DFT results

| Compound | Symmetry | System | Functional | Mean distance from B to 2 N neighbours (for the defect's B) [Å] | Bond length C-B (at the defect) [Å] |
|---|---|---|---|---|---|
| wurtzite AlN | P63mc | B_Al-C_N pair, q = +2, point group Cs | HSE06 at r2SCAN's lattice | 1.502 | 1.542 |